Compound & Symmetry & System & Functional & Typical nearest-neighbor distance d(Sc–Sc) [Å] & Typical interatomic distance from scandium to the closest aluminum atom [Å] & Typical nearest-neighbor distance d(Al–Al) [Å] \\
\hline
ScAl$_3$ & No. 221 & chemical (antisite) disorder, long-range order parameter 0.49, where 1 is ordered and 0 random & PBEsol & 2.99 & 2.85 & 2.83 \\